Calculated properties

With PBEsol, we obtain for the band of the rock of CH3 bonded to N (mixed with the rock of CH3 bonded to C; the 3rd highest in wavenumber of 3 such; 3 modes per cell) at the reacting site after the step Hf(NEtMe)4 → Hf(NEtMe)3* + NEtMe* on pristine β-Si3N4(0001) (cell area 1.5 nm²) (remark: not checked against measurements; the product may have lower forms) an out-of-plane IR intensity per cell of 1.1 km/mol.